Calculated properties

the gas-phase dissociative electron attachment e⁻ + SnH2(NMe2) → SnH(NMe2)⁻ + H; PBE0-D3(BJ)//ωB97X-D3(BJ) (remark: not checked against measurements); reaction threshold energy from thermochemistry at 0 K 0.84 eV